Task: estimate the r2SCAN with HSE06 band edges result for a substitutional magnesium impurity at the indium site (Mg_In) in wolframite indium niobate (at the defect's most favorable μ limit).
Answer: formation energy ΔEf with the Fermi level at the center of the bandgap 0.24 eV

Q: What does r2SCAN with HSE06 band edges give for a substitutional lead impurity at the bismuth site (Pb_Bi) in mullite-type Al4Bi2O9 (at the defect's most favorable μ limit)?
A: The formation energy ΔEf with the Fermi level at the center of the bandgap is 0.32 eV.

Task: estimate the r2SCAN with HSE06 band edges result for a substitutional sulfur impurity at the oxygen site (S_O) in tetragonal barium titanate in P4mm (1b site (0.5, 0.5, 0.04), under growth conditions most favorable to the defect) (remark: By its imaginary polar vibration the perfect crystal would distort at 0 K, and these numbers are for the undistorted form).
Answer: formation energy ΔEf with the Fermi level at the center of the bandgap 2.46 eV

Task: estimate the r2SCAN+rVV10 with HSE06 band edges result for a platinum vacancy defect (Vac_Pt) in platinum disulfide in R-3m (at the defect's most favorable μ limit).
Answer: formation energy ΔEf with the Fermi level at the center of the bandgap 2.87 eV